Simulation summary

r2SCAN meta-GGA run on BaScSnS in No. 63, (010) face finished: surface energy = 0.3 J/m²
DFT (PBE) run on LaCu in No. 221, (210) face (remark: perhaps lowered by a distortion) finished: surface energy = 0.9 J/m²
r2SCAN meta-GGA run on Tc3As7 in No. 229, (111) face finished: surface energy = 0.9 J/m²
r2SCAN meta-GGA run on W2C (ditungsten carbide) in No. 162, (21-31) face finished: surface energy = 3.0 J/m²